Computed values

HSE06 run on TlPrS2 [R-3m] (remark: without spin-orbit coupling) finished: hole Fermi surface complexity factor (HSE06) = 1.0, smallest principal hole effective mass (HSE06) = 0.22 mₑ, largest eigenvalue of the HSE06 hole effective mass tensor = 0.45 mₑ, minimum vertical separation between the two highest valence bands near the VBM (HSE06) = 1.23 eV, assured hole Fermi surface complexity factor (HSE06) = 1.0, assured valence-band density of states effective mass at the HSE06 level = 0.34 mₑ
HSE06 run on wurtz-stannite Ag2CdGeS4 finished: hole Fermi surface complexity factor (HSE06) = 1.4, smallest principal hole effective mass (HSE06) = 0.42 mₑ, largest eigenvalue of the HSE06 hole effective mass tensor = 2.09 mₑ, minimum vertical separation between the two highest valence bands near the VBM (HSE06) = 0.05 eV, assured hole Fermi surface complexity factor (HSE06) = 1.4, assured valence-band density of states effective mass at the HSE06 level = 1.12 mₑ
HSE06 run on orthorhombic CdP2 finished: hole Fermi surface complexity factor (HSE06) = 2.2, smallest principal hole effective mass (HSE06) = 0.49 mₑ, largest eigenvalue of the HSE06 hole effective mass tensor = 1.30 mₑ, minimum vertical separation between the two highest valence bands near the VBM (HSE06) = 0.07 eV, assured hole Fermi surface complexity factor (HSE06) = 2.2, assured valence-band density of states effective mass at the HSE06 level = 1.05 mₑ
HSE06 run on Ca2PI [R-3m, #166] finished: hole Fermi surface complexity factor (HSE06) = 0.7, smallest principal hole effective mass (HSE06) = 1.54 mₑ, largest eigenvalue of the HSE06 hole effective mass tensor = 2.49 mₑ, minimum vertical separation between the two highest valence bands near the VBM (HSE06) = 0.05 eV, assured hole Fermi surface complexity factor (HSE06) = 0.7, assured valence-band density of states effective mass at the HSE06 level = 1.38 mₑ
HSE06 run on ZnInPSe [R3m] finished: hole Fermi surface complexity factor (HSE06) = 1.1, smallest principal hole effective mass (HSE06) = 0.38 mₑ, largest eigenvalue of the HSE06 hole effective mass tensor = 1.55 mₑ, minimum vertical separation between the two highest valence bands near the VBM (HSE06) = 0.07 eV, assured hole Fermi surface complexity factor (HSE06) = 1.1, assured valence-band density of states effective mass at the HSE06 level = 0.54 mₑ
HSE06 run on ZnGeAsP [Cc, #9] finished: hole Fermi surface complexity factor (HSE06) = 1.0, smallest principal hole effective mass (HSE06) = 0.29 mₑ, largest eigenvalue of the HSE06 hole effective mass tensor = 0.42 mₑ, minimum vertical separation between the two highest valence bands near the VBM (HSE06) = 0.03 eV, assured hole Fermi surface complexity factor (HSE06) = 1.0, assured valence-band density of states effective mass at the HSE06 level = 0.35 mₑ
HSE06 run on Ca2CdP2 [Cmc2_1, #36] finished: hole Fermi surface complexity factor (HSE06) = 1.4, smallest principal hole effective mass (HSE06) = 0.24 mₑ, largest eigenvalue of the HSE06 hole effective mass tensor = 1.50 mₑ, minimum vertical separation between the two highest valence bands near the VBM (HSE06) = 0.08 eV, assured hole Fermi surface complexity factor (HSE06) = 1.4, assured valence-band density of states effective mass at the HSE06 level = 0.62 mₑ
HSE06 run on Cu2Ga2Te3S [C2, #5] finished: hole Fermi surface complexity factor (HSE06) = 1.1, smallest principal hole effective mass (HSE06) = 0.42 mₑ, largest eigenvalue of the HSE06 hole effective mass tensor = 0.66 mₑ, minimum vertical separation between the two highest valence bands near the VBM (HSE06) = 0.02 eV, assured hole Fermi surface complexity factor (HSE06) = 1.1, assured valence-band density of states effective mass at the HSE06 level = 0.54 mₑ